First-principles data

Within DFT-r2SCAN, a neutral Cu-on-Ir antisite defect (Cu(Ir)) (site 2 of 3) in intermetallic La4Ir3Cu (No. 25) (vs. pure elements, 32 atoms/cell) is found to have a defect formation enthalpy ΔHf of 0.9 eV. Within DFT-PBEsol, the (100) surface of CdHgZnS3 (P21) (18.1 Å film) is found to have a specific surface energy of 0.3 J/m^2. Si substituting for Ge (Si(Ge)) in Sc5Ge2Te2 (No. 64) (1 out of 8) was studied in PET-OMat-S (machine-learned potential), where its substitution energy E_sub equals 0.1 eV. cesium diiodobromide (No. 62) was studied in SevenNet-l3i5 (machine-learned potential), where its volume per atom equals 49 A^3/atom. Pb substituting for Nb (Pb(Nb)) in intermetallic TiTaNb2Co8 (No. 115) (1 out of 4) was studied in DFT-PBEsol, where its density of states N(E) averaged over approximately EF ± 0.4 eV equals 1.407 states/eV per atom, its spin polarization ratio near the Fermi energy equals -14.12 % and its largest local magnetic moment (spin contribution) equals 0.419 μB. Within optB88-vdW, Bi substituting for Ti (Bi(Ti)) in silver titanium fluoride Ag3TiF7 (No. 160) (1 out of 4) is found to have a total magnetization of the cell of 0.988 μB and a largest local magnetic moment (spin contribution) of 0.109 μB. Within r²SCAN+rVV10, a neutral Pb vacancy in CsPbI3 (Cmcm) (30-atom cell) (remark: doubtful: the moment doesn't fit the electron count, so bands are partly filled on this k-mesh) is found to have a total magnetization of the cell of 1.032 μB and a largest local magnetic moment (spin contribution) of 0.262 μB. Within HSE12s, intermetallic Pt2AuZn6 (No. 12) is found to have a calculated electronic band gap of 0.0 eV. Within SOGGA, the (010) surface plane of cesium lithium bromide Cs2Li3Br5 (No. 12) (film 6.5 angstroms in thickness) (remark: doubtful: it includes the strain energy of another functional's geometry) is found to have a specific surface energy of 0.2 J/m^2. intermetallic Mg3La4Sc (No. 123) was studied in DFT-PBEsol, where its incompressibility equals 37 GPa. Within DFT-r2SCAN, the (010) surface plane of vanadium tungsten silicide VW4Si10 (No. 69) (film 7.8 angstroms in thickness) is found to have a specific surface energy of 2.6 J/m^2. A neutral Mo-on-W antisite defect (Mo(W)) in tungsten molybdenum carbide WMo2C3 (No. 189) (36 atoms/cell) was studied in DFT-r2SCAN, where its mean radial displacement of the defect's first coordination shell (positive outward) equals 0.004 Å and its largest displacement of a host atom equals 0.005 Å. the strontium zinc aluminum silicide SrZn2AlSi (No. 107) was studied in DFT (LDA) (remark: doubtful: it includes the strain energy of another functional's geometry), where its formation energy per atom equals -0.3 eV/atom. A neutral C monovacancy (V(C)) in Y4C2Te (No. 11) (28 atoms/cell) was studied in DFT-r2SCAN, where its density of states N(E) averaged over approximately EF ± 0.4 eV equals 0.551 states/eV per atom. Within DFT-r2SCAN, the (111) intermetallic La2NiGa6 surface (No. 225) (film 10.2 angstroms in thickness) is found to have a ⟨dNN⟩ of 2.610 Å, a slab thickness between the outermost nuclei of 7.880 Å and a shortest nearest-neighbor distance of 2.451 Å. A neutral Co-on-Ga antisite defect (Co(Ga)) (8-fold site) in intermetallic Co4Ga3Sn (No. 166) (32 atoms/cell) was studied in DFT-r2SCAN, where its density of states N(E) averaged over approximately EF ± 0.4 eV equals 0.429 states/eV per atom, its spin polarization ratio near the Fermi energy equals -8.34 %, its total magnetization of the cell equals 14.69 μB and its largest local magnetic moment (spin contribution) equals 2.241 μB. Within DFT-HSE06, Cd substituting for Al (Cd(Al)) (next to 8 Al, 2 Nb, 1 Ta and 1 W) in intermetallic TaNbWAl9 (No. 42) (1 out of 27) is found to have a substitution energy E_sub of 0.9 eV. Mg substituting for Ir (Mg(Ir)) in Cu3Au-type NbIr3 (1 out of 24) was studied in DFT-r2SCAN, where its substitution energy E_sub equals 1.2 eV. Within OFR2, a neutral As monovacancy (V(As)) in Zr4Sb2AsP (No. 164) (vs. pure elements, 32 atoms/cell) (remark: doubtful: it includes the strain energy of another functional's geometry) is found to have a defect formation enthalpy ΔHf of 4.5 eV. Within r²SCAN+rVV10, intermetallic LaNiCuGa (No. 160) is found to have a density of states N(E) averaged over approximately EF ± 0.2 eV of 0.678 states/eV per atom and an average electron speed at the Fermi level of 3.990 10⁵ m/s. Within DFT-HSE06, a film, in (110) orientation, of molybdenum manganese arsenide MoMnAs (ca. 8 Å thick, in the ordered crystal's own setting, outermost Mn sites occupied by Ti) is found to have a density of states N(E) averaged over approximately EF ± 0.2 eV of 0.335 states/eV per atom. Cs2ThH2S4 (No. 2) was studied in optPBE-vdW, where its calculated Eg^dir equals 2.865 eV. intermetallic Ir2AuZn3 (No. 10) was studied in vdW-DF-C09, where its density of states N(E) averaged over approximately EF ± 0.4 eV equals 0.233 states/eV per atom. Within HISS, the (001) intermetallic EuIrSn2 surface (No. 63) (film 7.5 angstroms in thickness) is found to have a work function of 4.1 eV. Within PET-OMat-S (machine-learned potential), the zirconium titanium molybdenum germanide ZrTiMo2Ge2 (No. 31) is found to have a polycrystalline shear modulus in the Voigt-Reuss-Hill approximation of 91.30 GPa, a Young's modulus E in the Hill approximation of 231.5 GPa, a frequency of the highest optical mode at Γ in the computed cell of 310.8 cm⁻¹, an enthalpy of mixing ΔH_mix from the Pnma end members ZrMoGe and TiMoGe of 10.41 meV per atom, a Poisson's ratio (Hill) of 0.268 and a longitudinal acoustic velocity (polycrystalline average) of 6.063 km/s. A neutral vanadium monovacancy (v(V)) in hafnium vanadium gold carbide Hf2VAuC (No. 123) (30 atoms/cell) was studied in N12, where its density of states N(E) averaged over approximately EF ± 0.4 eV equals 0.699 states/eV per atom, its spin polarization ratio near the Fermi energy equals -0.90 %, its total magnetization of the cell equals 4.212 μB and its largest local magnetic moment (spin contribution) equals 0.942 μB. The (010) surface of La2ZnSi (P21/m) (4.1 Å film) was studied in r²SCAN+SOC, where its calculated electronic band gap equals 0.0 eV. the (001) IrPTe surface (No. 14) (film 12.1 angstroms in thickness) was studied in SevenNet-l3i5 (machine-learned potential), where its specific surface energy equals 0.6 J/m^2. the calcium silver zinc fluoride CaAg2ZnF8 (No. 12) was studied in PET-MAD-S 1.6 (machine-learned potential), where its polycrystalline shear modulus in the Voigt-Reuss-Hill approximation equals 18.77 GPa, its Young's modulus E in the Hill approximation equals 51.85 GPa, its Poisson's ratio (Hill) equals 0.382, its longitudinal acoustic velocity (polycrystalline average) equals 4.627 km/s, its speed of sound (shear waves, polycrystal) equals 2.026 km/s and its Debye temperature derived from elastic moduli equals 280.4 K. Within r²SCAN50, HfSn3S6Se2 (No. 156) is found to have a calculated width of the largest electronic gap close to EF of 3.537 eV and a calculated E_LUMO − E_HOMO of 3.537 eV. rubidium thioarsenate (No. 217) was studied in revTPSS, where its volume per atom equals 33 A^3/atom. A neutral Ca monovacancy (V(Ca)) (20-fold site) in intermetallic Ca3Pt7Al2 (No. 12) (36 atoms/cell) was studied in BLYP, where its density of states N(E) averaged over approximately EF ± 0.4 eV equals 0.433 states/eV per atom.